First-principles data

Within harmonic transition-state theory on r²SCAN+rVV10//rev-vdW-DF2, the reaction Ru(cyclo[C(CH2CH2)CHCHCHCH])(EtCp)* → Ru(EtCp)* + cyclo[C(CH2CH2)CHCHCHCH]* on Ru(10-11) (remark: the same calculation in rev-vdW-DF2 missed its lab check on barriers) is found to have a log10 of the forward rate constant in s⁻¹ (200 °C) of 10.1, a log10 of the forward rate constant in s⁻¹ (300 °C) of 10.7, a log10 of the forward rate constant in s⁻¹ (400 °C) of 11.0 and a log10 of the backward rate constant in s⁻¹ (300 °C, per site at unit coverages) of 3.2.

BaRh2P2 (space group No. 139) (cell and coordinates from the r²SCAN meta-GGA) was studied in r²SCAN + SOC, where its mean Fermi velocity equals 4.84 ×10⁵ m/s.

Within HISS, one added water molecule (whole or as two hydroxyls) in amorphous In-Ga oxide (In:Ga = 1:5) (at a site beside a void where it rests at charge 0 as two hydroxyls, with O bonded to Ga at 1.85 Å, Ga at 2.17 Å, and O bonded to Ga at 1.87 Å, Ga at 1.94 Å, Fermi level at the conduction band minimum, against water vapour) (remark: a learned potential made the glass; not checked against measurements, and a related check on crystals missed; without dispersion; one site in one model) is found to have a formation energy (charge 0) of -0.49 eV.

A vacancy of Hf in HfSiO4 (space group I41/amd) (net spin 1 μB at charge -3 and 0 μB at charge -4) was studied in HISS (remark: one charge is never the lowest (negative U); the carrier changes its orbital on the way; from an extrapolated curve; such barriers missed their lab check, and real ones can be far lower), where its classical capture barrier from the configuration-coordinate curves (hole capture at charge -4) equals 0.18 eV.